Simulation summary

When a Zn atom (bonded to 4 O; to 5 O without the defect; 2.70 Å from the defect) at interstitial H (charge -1; as a hydroxyl; nearest metals Zn at 2.2 Å, Zn at 2.4 Å, Zn at 2.4 Å, Zn at 2.4 Å and Zn at 2.7 Å) in amorphous gallium zinc oxide with an atomic Ga:Zn ratio of 1:2 is calculated with DFT-r2SCAN (remark: not checked against measurements; a learned potential made the glass; metals trap two of the electrons, and in HSE06 such forms are almost never as stable as charge +1; includes a lasting rearrangement of the glass; without the cell's charged background, about 0.2 eV higher per unit of positive charge; with the core hole its sign may differ), the initial-state zinc 1s core-electron binding energy minus its mean value in the film without defects is 0.29 eV and the ΔE<sub>B</sub>(Zn 1s, initial state) with respect to the same site in the defect-free cell is 0.28 eV.